First-principles data

monoclinic (P21/c) Hf0.5Zr0.5O2 with Al on 3.12% of the cation sites, Y on 3.12% of the cation sites and compensating vacancies on 1.56% of the O sites, stress-free, one quasi-random Hf15Zr15AlYO63 cell / DFT-LDA (remark: not checked against measurements) / energy above the polar orthorhombic phase (Pca2_1): -42.3 meV per formula unit
tetragonal (P42/nmc) ZrO2 with Y on 6.25% of the cation sites, Ti on 3.12% of the cation sites and compensating vacancies on 1.56% of the O sites, stress-free, one quasi-random Zr29Y2TiO63 cell / DFT-LDA (remark: the same calculation in r2SCAN+rVV10 missed its lab check) / energy above the polar orthorhombic phase (Pca2_1): -31.3 meV per formula unit
antipolar o-ZrO₂ (Pbca) with uncompensated V_O on 6.25% of O sites, no external stress, supercell composition Zr₃₂O₆₀ / r2SCAN+rVV10 (remark: not checked against measurements) / energy above the polar orthorhombic phase (Pca2_1): -18.5 meV per formula unit
non-polar orthorhombic (Pbcn) HfO2 with Pb on 6.25% of the cation sites and compensating vacancies on 3.12% of the O sites, stress-free, one quasi-random Hf30Pb2O62 cell / HSE06 on r2SCAN+rVV10 geometries (remark: not checked against measurements) / energy above the polar orthorhombic phase (Pca2_1): 16.7 meV per formula unit
ZrO₂ with the monoclinic P21/c structure and dual cation substitution by Gd (12.5%) and Nb (12.5%), fully relaxed, single Zr₂₄Gd₄Nb₄O₆₄ SQS / r2SCAN+rVV10 (remark: not checked against measurements) / energy above the polar orthorhombic phase (Pca2_1): -9.9 meV per formula unit
vacancy-compensated La-doped HfO₂ in the antipolar Pbca structure, 18.8% La on cation sites, 4.69% V_O on O sites, fully relaxed, single Hf₂₆La₆O₆₁ SQS / DFT (PBEsol) (remark: not checked against measurements; the polar phase is strongly distorted; the antipolar phase is strongly distorted) / energy above the polar orthorhombic phase (Pca2_1): -22.6 meV per formula unit
monoclinic (P21/c) HfO2 with Sm on 12.5% of the cation sites and compensating vacancies on 3.12% of the O sites, stress-free, one quasi-random Hf28Sm4O62 cell / DFT (PBEsol) (remark: not checked against measurements) / energy above the polar orthorhombic phase (Pca2_1): -28.0 meV per formula unit
tetragonal (P42/nmc) HfO2 with Te on 12.5% of the cation sites, stress-free, one quasi-random Hf28Te4O64 cell / DFT-LDA (remark: the same calculation in r2SCAN+rVV10 missed its lab check; the tetragonal cell is distorted, and is tetragonal only on average) / energy above the polar orthorhombic phase (Pca2_1): 75.2 meV per formula unit
vacancy-compensated Cd-doped ZrO₂ in the antipolar Pbca structure, 3.12% Cd on cation sites, 1.56% V_O on O sites, fully relaxed, single Zr₃₁CdO₆₃ SQS / DFT (PBEsol) (remark: not checked against measurements) / energy above the polar orthorhombic phase (Pca2_1): -9.6 meV per formula unit
tetragonal (P42/nmc) HfO₂ doped with 3.12 at.% C (cation basis), fully relaxed, single Hf₃₁CO₆₄ SQS / HSE06 on r2SCAN+rVV10 geometries (remark: the same calculation in r2SCAN+rVV10 missed its lab check; the tetragonal cell is distorted, and is tetragonal only on average) / energy above the polar orthorhombic phase (Pca2_1): 47.7 meV per formula unit
tetragonal (P42/nmc) Hf0.5Zr0.5O2 with Mn on 6.25% of the cation sites and compensating vacancies on 3.12% of the O sites, stress-free, one quasi-random Hf15Zr15Mn2O62 cell / r2SCAN+rVV10 (remark: this method missed its lab check) / energy above the polar orthorhombic phase (Pca2_1): 12.0 meV per formula unit
Zn-doped monoclinic ZrO₂ (P21/c) with Zn on 6.25% of cation sites and charge-compensating vacancies on 3.12% of O sites, fully relaxed, single Zr₃₀Zn₂O₆₂ SQS / r2SCAN meta-GGA (remark: not checked against measurements) / energy above the polar orthorhombic phase (Pca2_1): -51.6 meV per formula unit
Sc/F co-doped ZrO₂ (antipolar o-phase, Pbca, 6.25% Sc on cation sites, 3.12% F on anion sites), fully relaxed, single Zr₃₀Sc₂O₆₂F₂ SQS / r2SCAN meta-GGA (remark: not checked against measurements) / energy above the polar orthorhombic phase (Pca2_1): -8.8 meV per formula unit
antipolar orthorhombic (Pbca) HfO2 with Al on 12.5% of the cation sites and compensating vacancies on 3.12% of the O sites, with the dopants filling adjacent cation planes in turn, normal to the polar phase's a axis, stress-free, Hf28Al4O62 cell / r2SCAN meta-GGA (remark: not checked against measurements) / energy above the polar orthorhombic phase (Pca2_1): 11.0 meV per formula unit
tetragonal (P42/nmc) ZrO2 with Zn on 9.38% of the cation sites and compensating vacancies on 4.69% of the O sites, stress-free, one quasi-random Zr29Zn3O61 cell / DFT (PBEsol) (remark: the same calculation in r2SCAN+rVV10 missed its lab check; the tetragonal cell is distorted, and is tetragonal only on average) / energy above the polar orthorhombic phase (Pca2_1): -50.3 meV per formula unit
monoclinic (P21/c) HfO2 with Ta on 3.12% of the cation sites and N on 1.56% of the anion sites, stress-free, one quasi-random Hf31TaO63N cell / DFT-LDA (remark: not checked against measurements) / energy above the polar orthorhombic phase (Pca2_1): -53.9 meV per formula unit
vacancy-compensated Ba-doped HfO₂ in the antipolar Pbca structure, 6.25% Ba on cation sites, 3.12% V_O on O sites, fully relaxed, single Hf₃₀Ba₂O₆₂ SQS / r2SCAN+rVV10 (remark: not checked against measurements) / energy above the polar orthorhombic phase (Pca2_1): -27.3 meV per formula unit
tetragonal (P42/nmc) Hf₀.₅Zr₀.₅O₂:Pb with Pb at a cation-site fraction of 9.38% and compensating V_O at an O-site fraction of 4.69%, fully relaxed, single Zr₁₅Hf₁₄Pb₃O₆₁ SQS / r2SCAN meta-GGA (remark: the same calculation in r2SCAN+rVV10 missed its lab check; the tetragonal cell is distorted, and is tetragonal only on average) / energy above the polar orthorhombic phase (Pca2_1): -15.2 meV per formula unit
tetragonal P42/nmc phase of ZrO₂ with 6.25% Ce on cation sites, the dopants filling neighbouring cation planes one after another, planes normal to the polar phase's b axis, no external stress, supercell composition Zr₃₀Ce₂O₆₄ / DFT (PBEsol) (remark: the same calculation in r2SCAN+rVV10 missed its lab check) / energy above the polar orthorhombic phase (Pca2_1): 15.5 meV per formula unit
tetragonal (P42/nmc) HfO2 with V on 3.12% of the cation sites and N on 1.56% of the anion sites, stress-free, one quasi-random Hf31VO63N cell / r2SCAN+rVV10 (remark: this method missed its lab check; the tetragonal cell is distorted, and is tetragonal only on average) / energy above the polar orthorhombic phase (Pca2_1): 59.3 meV per formula unit
non-polar orthorhombic (Pbcn) HfO2 with Sc on 12.5% of the cation sites and F on 6.25% of the anion sites, stress-free, one quasi-random Hf28Sc4O60F4 cell / HSE06 on r2SCAN+rVV10 geometries (remark: not checked against measurements) / energy above the polar orthorhombic phase (Pca2_1): 0.8 meV per formula unit
antipolar HfO₂ (orthorhombic, Pbca, No. 61) with cation-site occupancies of 3.12% Al and 3.12% Gd and a compensating O-site vacancy fraction of 1.56%, fully relaxed, single Hf₃₀AlGdO₆₃ SQS / HSE06 on r2SCAN+rVV10 geometries (remark: not checked against measurements) / energy above the polar orthorhombic phase (Pca2_1): -10.9 meV per formula unit
P21/c-phase Hf₀.₅Zr₀.₅O₂ with 6.25% of cation sites La, 6.25% of cation sites Al and 3.12% of O sites vacant to compensate charge, fully relaxed, single Hf₁₄Zr₁₄La₂Al₂O₆₂ SQS / r2SCAN+rVV10 (remark: not checked against measurements; the polar phase is strongly distorted) / energy above the polar orthorhombic phase (Pca2_1): -15.4 meV per formula unit
antipolar orthorhombic (Pbca) Hf0.5Zr0.5O2 with Te on 12.5% of the cation sites, stress-free, one quasi-random Hf14Zr14Te4O64 cell / DFT-LDA (remark: not checked against measurements) / energy above the polar orthorhombic phase (Pca2_1): 2.7 meV per formula unit
tetragonal P42/nmc Hf₀.₅Zr₀.₅O₂ with Sc and Nb substituting 12.5% and 12.5% of the cations, respectively, fully relaxed, single Hf₁₂Zr₁₂Sc₄Nb₄O₆₄ SQS / DFT (PBEsol) (remark: the same calculation in r2SCAN+rVV10 missed its lab check) / energy above the polar orthorhombic phase (Pca2_1): 41.2 meV per formula unit
Y,Ce-codoped t-ZrO₂ (P42/nmc) with 6.25% Y and 3.12% Ce on the cation sublattice and 1.56% of O sites vacant for charge compensation, fully relaxed, single Zr₂₉Y₂CeO₆₃ SQS / r2SCAN meta-GGA (remark: the same calculation in r2SCAN+rVV10 missed its lab check) / energy above the polar orthorhombic phase (Pca2_1): 1.9 meV per formula unit
antipolar orthorhombic (Pbca) Hf0.5Zr0.5O2 with Ti on 3.12% of the cation sites, stress-free, one quasi-random Zr16Hf15TiO64 cell / r2SCAN meta-GGA (remark: not checked against measurements) / energy above the polar orthorhombic phase (Pca2_1): -11.3 meV per formula unit
tetragonal P42/nmc Hf₀.₅Zr₀.₅O₂ with Al and Ta substituting 6.25% and 6.25% of the cations, respectively, fully relaxed, single Hf₁₄Zr₁₄Al₂Ta₂O₆₄ SQS / r2SCAN meta-GGA (remark: the same calculation in r2SCAN+rVV10 missed its lab check; the tetragonal cell is distorted, and is tetragonal only on average) / energy above the polar orthorhombic phase (Pca2_1): 12.0 meV per formula unit
monoclinic (P21/c) HfO2 with Sr on 6.25% of the cation sites and compensating vacancies on 3.12% of the O sites, stress-free, one quasi-random Hf30Sr2O62 cell / r2SCAN+rVV10 (remark: not checked against measurements) / energy above the polar orthorhombic phase (Pca2_1): -4.5 meV per formula unit
t-HfO₂ (space group P42/nmc) with 6.25% Si on cation sites and 3.12% uncompensated V_O per O site, fully relaxed, single Hf₃₀Si₂O₆₂ SQS / r2SCAN meta-GGA (remark: the same calculation in r2SCAN+rVV10 missed its lab check) / energy above the polar orthorhombic phase (Pca2_1): 4.1 meV per formula unit
monoclinic (P21/c) ZrO2 with Ti on 9.38% of the cation sites, stress-free, one quasi-random Zr29Ti3O64 cell / DFT-LDA (remark: not checked against measurements) / energy above the polar orthorhombic phase (Pca2_1): -44.5 meV per formula unit
orthorhombic antipolar ZrO₂ (space group No. 61, Pbca) containing scandium on 3.12% and tantalum on 3.12% of its cation sites, fully relaxed, single Zr₃₀ScTaO₆₄ SQS / DFT-LDA (remark: not checked against measurements) / energy above the polar orthorhombic phase (Pca2_1): -13.5 meV per formula unit